First-principles data

Task: estimate the r2SCAN meta-GGA result for AlTiSc2O6 [P4/mmm, no. 123].
Answer: formation energy -3.08 eV per atom

Q: What does DFT-LDA give for Ga4Se3S [P3m1] (remark: doubtful: it includes the strain energy of another functional's geometry)?
A: The formation energy is -0.61 eV per atom.

Task: estimate the WC result for VHfS4 [P-6m2, no. 187] (remark: doubtful: it includes the strain energy of another functional's geometry).
Answer: formation energy -1.28 eV per atom

Task: estimate the PBE+U result for Ga3NiEu [Pm-3m, no. 221].
Answer: formation energy -0.36 eV per atom

Task: estimate the PET-OMAD-S (machine-learned potential) result for Bi2Hg [P6/mmm, no. 191].
Answer: formation energy 0.03 eV per atom

Task: estimate the SevenNet-0 (machine-learned potential) result for Hf2GeSiO8 [I-4m2].
Answer: formation energy -2.92 eV per atom

Q: What does r2SCAN meta-GGA give for Al5Ni [C2/m, no. 12]?
A: The formation energy is -0.15 eV per atom.

Q: What does DFT (PBE) give for Ta5P6 [P63/mcm, no. 193] (remark: doubtful: it includes the strain energy of another functional's geometry)?
A: The formation energy is -0.61 eV per atom.

Q: What does PET-OMAD-S (machine-learned potential) give for Sc2InN3 [P-3m1]?
A: The formation energy is -1.32 eV per atom.

Task: estimate the PET-MAD-S 1.6 (machine-learned potential) result for WNbS4 [P-6m2, no. 187] (remark: doubtful: it includes the strain energy of another functional's geometry).
Answer: formation energy -1.07 eV per atom

Q: What does DFT (PBE) give for TaK2SbO6 [Fm-3m, no. 225]?
A: The formation energy is -2.11 eV per atom.

Task: estimate the PBE+D3(BJ) result for WTaS2Se2 [P3m1, no. 156].
Answer: formation energy -0.85 eV per atom

Task: estimate the WC result for CdRb2SeSO6 [R-3m, no. 166] (remark: doubtful: it includes the strain energy of another functional's geometry).
Answer: formation energy -1.42 eV per atom

Task: estimate the DFT (PBEsol) result for W2MoO9 [Cmmm] (remark: doubtful: it includes the strain energy of another functional's geometry).
Answer: formation energy -2.16 eV per atom

Q: What does r2SCAN+rVV10 give for In2Sc4N3Sb3 [P3m1]?
A: The formation energy is -0.72 eV per atom.

Task: estimate the PW91 result for InCuO2 [P4mm, no. 99] (remark: doubtful: it includes the strain energy of another functional's geometry).
Answer: formation energy -0.71 eV per atom